* amorphous Ge15Se67Te18: r2SCAN+rVV10 (remark: a learned potential made the glass) density ρ 4.490 g/cm³, Young's modulus (Y) 14.104 GPa, CN_avg 2.327, mean bond length ⟨d⟩ 2.444 Å, energy of formation ΔE_f -0.044 eV atom⁻¹
* melt-quenched amorphous niobium tantalum titanium oxide (Ta/(Nb+Ta+Ti) = 0.3, Ti/(Nb+Ta+Ti) = 0.3): r2SCAN+rVV10 (remark: a learned potential made the glass; this method failed its lab check; its conductivities tend to be low) vibrational thermal conductivity at 600 K in the Allen–Feldman model 0.958 W/(m·K)
* amorphous Si72Ba28 oxide: r2SCAN+rVV10 (remark: a learned potential made the glass) Cahill-Watson-Pohl minimum thermal conductivity at room temperature 0.81 W/(m·K), Cahill-Pohl lower limit to the thermal conductivity at high T 0.89 W/(m·K), longitudinal sound velocity v_l 4.62 km s⁻¹, transverse speed of sound 2.57 km s⁻¹
* melt-quenched amorphous B0.4C0.24N0.36:H (50 at.% H, mass density 2.376 g cm⁻³): r2SCAN+rVV10 (remark: a learned potential made the glass; the glass is under strong stress) harmonic heat capacity at 500 K 1.80 kJ/(kg K), harmonic heat capacity at 600 K 2.09 kJ/(kg K)